Simulation summary

| crystal | symmetry | system | theory | atomic volume [A^3/atom] |
|---|---|---|---|---|
| ordered Ta$_{0.5}$Nb$_{0.5}$Ir$_{4}$ | Amm2, no. 38 | - | r2SCAN meta-GGA | 14.7 |
| Li$_{2}$Mn$_{2}$GeO$_{5}$ | Cm, no. 8 | - | r2SCAN meta-GGA | 11.6 |
| NiScAlS$_{4}$ | P2$_{1}$/m, no. 11 | - | r2SCAN+rVV10 | 20.4 |
| Mo$_{3}$O$_{4}$ | I4$_{1}$/amd, no. 141 | - | r2SCAN+U | 12.8 |
| BaSrZrO4 | Pbcm | - | r2SCAN meta-GGA | 16.2 |
| CaAg$_{2}$VO$_{4}$ | P$\bar{1}$, no. 2 | - | r2SCAN+U | 14.3 |
| Al$_{5}$BiP$_{4}$ | Pmm2, no. 25 | NM calculation | r2SCAN+rVV10 | 21.7 |
| LaMg$_{2}$MnGaP$_{4}$ | P2$_{1}$/c, no. 14 | - | r2SCAN+rVV10 | 22.6 |